Calculations on a neutral vacant Ir site (Va_Ir) in V7Ir (I4/mmm) (calculated in a cell of 32 atoms) with r²SCAN yield a mean radial shift ⟨Δr⟩ of the defect's first neighbours (negative if inward) of -0.072 Å and a largest host-atom relaxation distance of 0.072 Å.

With r²SCAN, we obtain for a neutral vacant Y site (VY) in LaYP2 (R-3m) (calculated in a cell of 28 atoms) a mean radial shift ⟨Δr⟩ of the defect's first neighbours (negative if inward) of 0.148 Å and a largest host-atom relaxation distance of 0.158 Å.